DFT results

rhombohedral ordered Al1.5Ga0.5O3 (space group No. 148), R-3 ordered phase, 50% dissimilar pairs by PBE+D3(BJ) (remark: doubtful: it includes the strain energy of another functional's geometry) → energy relative to the ordered R3 structure 3.193 meV atom⁻¹